DFT results

* AuGaTe2 (Ibam), two-dimensional (2D) nanosheet, 1 ML: PBEsol+D3 direction-averaged hole mass mh (harmonic mean) 0.246 m_e
* LaLuTa2N4O2 (Fmm2): DFT (PBEsol) direction-averaged hole mass mh (harmonic mean) 0.401 m_e, median optical excitation energy 4.352 eV
* Sr6IrRhC6P4N2 (Pm): r2SCAN+rVV10 (remark: doubtful: the gap is so narrow that the bands may be inverted) direction-averaged hole mass mh (harmonic mean) 0.870 m_e
* ordered Sn0.25Si0.25Ge0.5Se2 (C2): BEEF-vdW (remark: doubtful) direction-averaged hole mass mh (harmonic mean) 0.623 m_e